r²SCAN predicts that MgCo$_{2}$Be$_{8}$Si (space group P3m1) has a shear modulus of 145 GPa and a Young's modulus of 330 GPa.